Be₂Hf (No. 191), Ti substitutional on Hf (Ti_Hf), 1 in 12 / MS-PBEl / density of states within about 0.4 eV of the Fermi level: 0.557 states/eV per atom
SrPd₂As₃P (No. 44) / r²SCAN / density: 5.950 g/cm³ / mean distance to the nearest neighbour: 2.480 Å / lattice constant a: 5.720 Å / lattice constant b: 7.417 Å / lattice constant c: 7.317 Å / mean distance from P to its 4 nearest neighbours: 2.337 Å
HfZrGe₂(010) surface (No. 26), 10.7 Å film / PBEsol / work function: 3.8 eV
Na2TlInS4 (P2/m), Zn substituting for Tl, 1 in 4 / r²SCAN / lattice constant a: 6.717 Å / lattice constant b: 3.779 Å / lattice constant c: 7.042 Å / mean distance from the doped site to its 6 nearest neighbours: 2.587 Å / change in volume per atom: -1.940 %
SnO₂ (tin(IV) oxide) (No. 62) / MACE-MPA-0 (machine-learned potential) / formation energy: -1.7 eV per atom; vs experiment: SnO2 (rutile, P42/mnm): formation enthalpy = -138.8 kcal/mol, or -2.006 eV/atom
Cs3Al2GaBi3H3 (R3) / PBEsol / volume: 29 Å³ per atom
Pb₂CdHgSn₄Se₈ (No. 10) / PET-OMAD-S (machine-learned potential) / shear modulus (Hill average): 20.29 GPa / Young's modulus (Hill average): 54.08 GPa / highest zone-centre vibration of the computed cell: 147.4 cm⁻¹ / Poisson's ratio (Hill average): 0.332 / longitudinal speed of sound in a polycrystal: 3.316 km/s / transverse speed of sound in a polycrystal: 1.661 km/s
Mg₂Ru₂P (No. 12), neutral interstitial O atom (Oᵢ), 30-atom cell, from the pure elements / HSE06 (remark: doubtful: it includes the strain energy of another functional's geometry) / formation energy: -2.1 eV